First-principles data

At the r2SCAN+U level, Ce2NCl2F (Ibam) shows an electron occupation of the 3p subshell per chlorine atom of 5.5, a band center ε_3p − E_VBM of occupied Cl states of -4.60 eV, an electron occupation of the 2p subshell per fluorine atom of 5.5 and a band center ε_2p − E_VBM of occupied F states of -6.81 eV.
According to r²SCAN, La3Sc5O12 (Ia-3d) has an electron occupation of the 2p subshell per oxygen atom of 4.9 and a band center ε_2p − E_VBM of occupied O states of -1.39 eV.